With PBE, we obtain for La2OsI2 (lanthanum osmium iodide) (P-3m1) an E_form of -0.79 eV per atom. With r2SCAN, we obtain for Na2S (sodium sulfide) (P-62m) a calculated energy gap of 2.65 eV. Calculations on BaSrPtH6 (Pbam) with r2SCAN yield a high-frequency dielectric constant ε_∞ (r2SCAN) of 6.77. With r²SCAN+U, we obtain for KV3O6 (potassium vanadium oxide) (P-1) (remark: the magnetic order is undecided) a net magnetic moment μ of 0.40 Bohr magnetons per atom. Calculations on Zr2O3Se (P2_1/m) with r2SCAN yield a mean atomic volume of 14.9 Å3/atom. Calculations on Cu3ScS3 (copper scandium sulfide) (P6_3/mmc) with HSE06 yield an E_form of -0.90 eV per atom. With HSE06, we obtain for InAgSi2As4 (I-4) a calculated minimum direct band gap of 0.94 eV. With r2SCAN, we obtain for LuScFe6B4 (lutetium scandium iron boride) (P6/mmm) an E_form of -0.28 eV per atom. With r2SCAN, we obtain for Cr4FeBe7 intermetallic (P-3m1) a net magnetic moment μ of 0.23 Bohr magnetons per atom. With r2SCAN, we obtain for ZrGeTe (I4/mmm) a modulus of rigidity of 52 GPa and an E-modulus of 131 GPa. With r²SCAN+rVV10, we obtain for NbI3Br (C2/m) an E_form of -0.70 eV per atom. With r2SCAN, we obtain for CuInSnS4 (Imma) a modulus of rigidity of 35 GPa and an E-modulus of 92 GPa. Calculations on Mg2CrO4 (magnesium chromium oxide) (Fd-3m) with PBE yield a maximum local moment m_max of 1.49 Bohr magnetons, a J_s of 0.00 T and an E(lowest non-FM order) − E(FM) of -3 meV per magnetic atom. Calculations on LiCoMnO4 (lithium cobalt manganese oxide) (Imma) (element: Li) with r²SCAN+U yield a mean Li extraction potential from full to zero Li content of 5.10 V. Calculations on LiRuO2 (Fd-3m) (no spin) with r2SCAN yield a mean atomic volume of 9.0 Å3/atom. With PBE, we obtain for Na3AuV2O4 (sodium gold vanadium oxide) (P-3m1) an E_form of -1.66 eV per atom.